Computed values

According to HSE, Mg4Sn3 [Immm, orthorhombic] (at p = 1.5 GPa) has a mean atomic volume of 22.7 Å3/atom. According to HSE, Na2SiMoN4 [I-4, tetragonal] has a c33 of 120.5 GPa, a c44 of 62.89 GPa, a Hill-averaged Poisson ratio of 0.248, a vL (polycrystal) of 6.617 km/s, an aggregate shear-wave velocity VS of 3.829 km/s and a Debye temperature from elastic constants of 531.5 K. According to PET-OMAD-S (machine-learned potential), Sc5SiTe4 [I4/m] (+1.5% biaxial strain in the (001) plane) has a mean atomic volume of 24.1 Å3/atom. At the PET-OMat-S (machine-learned potential) level, KTl2TaSe4 [I-42m, tetragonal] (remark: without LO-TO splitting) shows a highest optical phonon frequency at Γ of 263 1/cm. At the optPBE-vdW level, Rh4Ni3 [Cm] (remark: doubtful: it includes the strain energy of another functional's geometry) shows an E_form of 0.04 eV atom⁻¹. At the PET-OMat-S (machine-learned potential) level, ThPb [R-3m, rhombohedral] shows a total-energy difference E − E_P4/mmm of 119.4 meV/atom. At the r²SCAN level, BaGe4O9 [P321] shows a static εr of 10.5. At the r²SCAN level, ReAl [Pm-3m] shows an average DOS within approximately ±0.2 eV of the Fermi level of 1.000 states/eV per atom and an average electron speed at the Fermi level of 5.857 10⁵ m/s. At the GGA-PBEsol level, Co4PtFe [Pmm2, orthorhombic] shows a mean atomic volume of 11.5 Å3/atom. At the GFN1-xTB (tight binding) level, ordered Si0.5Ge0.5 [P63mc, hexagonal] shows a G_Hill of 38.76 GPa, a polycrystalline Young's modulus (Hill) of 99.47 GPa, a c11 of 133.3 GPa, a c12 of 52.92 GPa, a c13 of 42.10 GPa and a c33 of 147.3 GPa. According to PET-OMat-S (machine-learned potential), Bi2Se5 [C2/m] (remark: doubtful: it includes the strain energy of another functional's geometry) has an E_form of -0.08 eV atom⁻¹. According to r²SCAN, CdHgZn2Te4 [Pm, monoclinic] has a G_Hill of 18.95 GPa, a polycrystalline Young's modulus (Hill) of 49.78 GPa, a Hill-averaged Poisson ratio of 0.313, a vL (polycrystal) of 3.333 km/s and an aggregate shear-wave velocity VS of 1.738 km/s.